Computed values

[PET-OMat-S (machine-learned potential)] RbMgAsBrCl5 in P1, #1: volume = 31.8 Å³ per atom
[PBEsol] La3P2Te in Immm, #71 (remark: doubtful: it relaxed to a cell whose proportions differ from the given one's by over 8%): volume = 28.6 Å³ per atom